Simulation summary

Compound	System	Functional	Shortest bond length Hf-O [Å]	Longest bond length Hf-O [Å]	Bond length Hf-S (to the adsorbate) [Å]
hydroxylated monoclinic HfO2(-111), with 2.3 terminal OH and 2.3 bridging OH per nm²	surface Hf atom (bonded to 6 O, and to S of the adsorbate; 1.8 Å below the adsorbate-free surface's top heavy atom) beside intact adsorbed HexSH, coverage 0.76 per nm²	r²SCAN+rVV10	2.04	2.25	2.82